Computed values

## CrP2F (Cmcm, #63)
r2SCAN results
largest local spin moment inside an integration sphere: 3.12 μB
ΔE (lowest non-altermagnetic order minus lowest altermagnetic order): -94 meV per magnetic atom